DFT results

| Compound | Space group | Method | Result |
|---|---|---|---|
| In7S10 | R32 | r2SCAN+rVV10 shifted to the HSE06 gap | refractive index at 589 nm (across c) 2.48; refractive index at 589 nm (along c) 2.52 |
| KMnScTe3 | Cmcm | r2SCAN+rVV10 shifted to the HSE06 gap | refractive index at 589 nm (along a) 3.76; refractive index at 589 nm (along b) 2.90; refractive index at 589 nm (along c) 3.77 |
| BaSr2UO6 | Pc | r2SCAN shifted to the HSE06 gap with spin–orbit coupling | refractive index at 589 nm (at 50° from c) 1.93; refractive index at 589 nm (along b) 1.94; refractive index at 589 nm (at 14° from a) 1.96 |
| Na5Tm4Si4O16F | I-4 | r2SCAN shifted to the HSE06 gap | refractive index at 589 nm (across c) 1.71; refractive index at 589 nm (along c) 1.70 |
| SrCeV2O8 | I-4m2 | r2SCAN shifted to the HSE06 gap | refractive index at 589 nm (across c) 2.18; refractive index at 589 nm (along c) 2.41 |
| dolomite-type SrSn(BO3)2 | - | r2SCAN shifted to the HSE06 gap | refractive index at 589 nm (across c) 1.74; refractive index at 589 nm (along c) 1.67 |
| K3Au3Sb2 | R-3m | r2SCAN+rVV10 shifted to the HSE06 gap | refractive index at 589 nm (across c) 4.35; refractive index at 589 nm (along c) 4.84 |
| Sc2WO6 | P42/mnm | r2SCAN shifted to the HSE06 gap | refractive index at 589 nm (across c) 2.24; refractive index at 589 nm (along c) 2.33 |
| beta-MnTe2O5 | - | r2SCAN+U shifted to the HSE06 gap | refractive index at 589 nm (along a) 2.14; refractive index at 589 nm (along b) 2.16; refractive index at 589 nm (along c) 2.16 |
| K3ScU2O9 | P-3m1 | r2SCAN shifted to the HSE06 gap with spin–orbit coupling | refractive index at 589 nm (across c) 2.09; refractive index at 589 nm (along c) 2.11 |
| alpha-Bi2O2(SeO3) | - | r2SCAN shifted to the HSE06 gap with spin–orbit coupling | refractive index at 589 nm (along a) 2.26; refractive index at 589 nm (along b) 2.30; refractive index at 589 nm (along c) 2.36 |
| CsAuP | Cmce | r2SCAN+rVV10 shifted to the HSE06 gap | refractive index at 589 nm (along a) 3.62; refractive index at 589 nm (along b) 2.62; refractive index at 589 nm (along c) 3.30 |
| LiNbWO6 | P-421m | r2SCAN shifted to the HSE06 gap | refractive index at 589 nm (across c) 2.34; refractive index at 589 nm (along c) 2.27 |
| In2MoO4(TeO3)2 | P2_1/c | r2SCAN+rVV10 shifted to the HSE06 gap | refractive index at 589 nm (at 62° from a) 2.14; refractive index at 589 nm (along b) 2.27; refractive index at 589 nm (at 20° from c) 2.31 |
| BaCoCl4 | I4_1/amd | r2SCAN+U+rVV10 shifted to the HSE06 gap | refractive index at 589 nm (across c) 1.67; refractive index at 589 nm (along c) 1.71 |
| C10H7Br3N2O | P-1 | r2SCAN+rVV10 shifted to the HSE06 gap | refractive index at 589 nm (at 42° from b) 1.75; refractive index at 589 nm (at 26° from a) 2.13; refractive index at 589 nm (at 27° from c) 2.34 |
| KCa2TcN4 | Pmn2_1 | r2SCAN shifted to the HSE06 gap | refractive index at 589 nm (along a) 2.46; refractive index at 589 nm (along b) 2.43; refractive index at 589 nm (along c) 2.40 |
| Mg3Nb6O11 | P-3m1 | r2SCAN shifted to the HSE06 gap | refractive index at 589 nm (across c) 3.11; refractive index at 589 nm (along c) 2.88 |
| GdCuO3 | Pnma | r2SCAN shifted to the HSE06 gap | refractive index at 589 nm (along a) 3.36; refractive index at 589 nm (along b) 3.62; refractive index at 589 nm (along c) 3.51 |
| FeOF | P4_2/m | r2SCAN+U shifted to the HSE06 gap | refractive index at 589 nm (across c) 2.03; refractive index at 589 nm (along c) 2.14 |
| TlLaP2S6 | P21/c | r2SCAN+rVV10 shifted to the HSE06 gap | refractive index at 589 nm (along b) 2.52; refractive index at 589 nm (at 6° from a) 2.55; refractive index at 589 nm (nearly perpendicular to the ab plane) 2.65 |
| V2Te2O9 | Fdd2 | r2SCAN shifted to the HSE06 gap | refractive index at 589 nm (along a) 2.30; refractive index at 589 nm (along b) 2.37; refractive index at 589 nm (along c) 2.33 |
| C6H6AgNO4 | P2_1/c | r2SCAN+rVV10 shifted to the HSE06 gap | refractive index at 589 nm (at 28° from a) 1.62; refractive index at 589 nm (at 25° from c) 2.00; refractive index at 589 nm (along b) 2.18 |
| NiP2S6 | C2 | r2SCAN+rVV10 shifted to the HSE06 gap | refractive index at 589 nm (nearly perpendicular to the bc plane) 2.34; refractive index at 589 nm (along b) 2.44; refractive index at 589 nm (at 4° from c) 2.49 |